DFT results

We ran HSE06-D3(BJ)//r2SCAN+rVV10 on the etch step (*Si)Ge(OH)3 + H2O(g) → *SiH + Ge(OH)4(g) (H2O breaking the last Ge-Si back bond) on mono-H-terminated Si(111), one H per top-layer Si (surface area of 1.15 nm² per cell) (remark: r2SCAN+rVV10 missed its lab check on barriers) and found that its activation barrier relative to the adsorbed state is 1.96 eV, its energy of the TS referenced to the separated reactants is 1.50 eV and its transition-state energy relative to the adsorbed products is 1.38 eV.